First-principles data

zinc blende GaSb (F-43m), Ag-on-Ga substitution / r2SCAN+rVV10 (remark: this charge state isn't settled) / d_NN(Ag–Sb) at q = 0 2.63 angstrom / off-centre displacement of the Ag atom at charge 0 0.06 angstrom